Simulation summary

Formula, Space group, Case, Theory, Calculated band gap [eV], expt.
IrAlF6, "R-3, #148", -, GW (G0W0 from HSE06), 7.0, -
NaAlW2O8, P-3m1, -, DFT (PBEsol), 4.5, -
ScGe2BiTe5, "P3m1, #156", -1% equibiaxial strain in (0001), B1WC, 1.2, -
magnesium titanate, "P4mm, #99", same cell size and shape as MgHfO3, GW (G0W0 from PBE), 4.4, unstrained MgTiO3 (R-3): band gap = 3.7 eV (298 K)